HSE06 ΔSCF on r²SCAN geometries run on low-density a-InGaZnO4 (ρ = 5.53 g/cm³), In atom (neighbours O at 2.06, 2.13, 2.14, 2.19 and 2.22 Å; nearest metal Ga at 3.00 Å; 3.96 Å from the defect) at an O vacancy (charge +2; the missing O was bonded to 3 In and 1 Ga; nearest metals In at 1.7 Å, Ga at 2.5 Å, In at 2.5 Å, In at 2.6 Å and Zn at 3.0 Å) (remark: not checked against measurements; a learned potential made the glass; includes a lasting rearrangement of the glass; without the cell's charged background, about 0.2 eV higher per unit of positive charge) finished: indium 3d core-level binding energy minus its mean value in the film without defects = 0.21 eV